Simulation summary

| crystal | symmetry | method | remark | E_f [eV per atom] |
|---|---|---|---|---|
| GaAlNAs | No. 160 | BEEF-vdW | - | -0.25 |
| Ca₄NAsTe | No. 63 | vdW-DF-cx | doubtful: it includes the strain energy of another functional's geometry | -1.36 |